Computed values

triclinic ordered Si<sub>0.5</sub>Ge<sub>1.5</sub>COS [P1, No. 1] | DFT (PBE) | energy of mixing from Ge2COS and Si2COS in the Cc structure -11.20 meV/atom